Computed values

Ti2ZnN MAX phase, Bi(Zn), 1 in 8
functional: r2SCAN meta-GGA
density of states within about 0.4 eV of the Fermi energy: 0.447 states/eV per atom

tetragonal Ru2Al3 in I4/mmm, #139
functional: r2SCAN meta-GGA
average volume per atom: 13.5 Å3/atom

WN2 in P6422, (10-11) surface, 11.9 Å film
functional: r2SCAN meta-GGA
conduction band minimum below the vacuum level: 4.82 eV

tetragonal Ru5Co3Ge2Si6 in P4mm, #99, Ni(Si) (site 4 of 6), 16.7% Ni
functional: AM05
remark: doubtful
total magnetic moment per cell: 1.026 Bohr magnetons

Pb5CdS3Se3 in Pmm2, neutral Cd interstitial, 24-atom cell
functional: r2SCAN meta-GGA
maximum atomic displacement in the host lattice: 1.224 Å

tetragonal HfNi2Si2 in I4/mmm, #139, Bi(Ni), 25% Bi
functional: r2SCAN meta-GGA
average bond length at the dopant site (4 nearest neighbors): 2.851 Å
volume change per atom: 19.55 %

Zr3Ru2Si4 in C2/m, neutral Si vacancy (9-fold site), 27-atom cell
functional: HSE06 hybrid DFT
density of states within about 0.4 eV of the Fermi energy: 0.392 states/eV per atom

Hf5TiCo4Li6 in Amm2
functional: r2SCAN meta-GGA
ΔHf: 0.02 eV/atom

rhombohedral CdGaAsS in R3m, #160, (11-20) surface, 16.2 Å film
functional: HSE06 hybrid DFT
γ_surf: 0.50 J/m²

hexagonal MgTi5 in P-6m2, #187, neutral V(Ti) (site 2 of 3), 24-atom cell, Ti-rich
functional: GGA-PBEsol
E_f: 2.34 eV

PdNiGa in P4/nmm
functional: r2SCAN meta-GGA
density of states within about 0.4 eV of the Fermi energy: 0.594 states/eV per atom

orthorhombic FeZn2 in Cmcm, #63, (0 0 1) surface, 4.2 Å film
functional: HISS
magnetic moment per atom: 1.00 μB/atom

tetragonal Mg2ZnO3 in P4/nmm, #129
functional: r2SCAN meta-GGA
ΔHf: -2.55 eV/atom

trigonal Cd4Zn2Se5Te in P3m1, #156, Sb(Se) (site 2 of 5), 1 in 15
functional: GGA-PBEsol
remark: doubtful
total magnetic moment per cell: 0.209 Bohr magnetons
largest on-site spin moment: 0.045 Bohr magnetons

monoclinic Mg4In3Ga2 in C2/m, #12
functional: GGA-PBEsol
K0: 47 GPa

orthorhombic BaSi in Pnma, #62, neutral V(Ba), 32-atom cell, Si-rich
functional: PET-OMAD-S (machine-learned potential)
E_f: 0.89 eV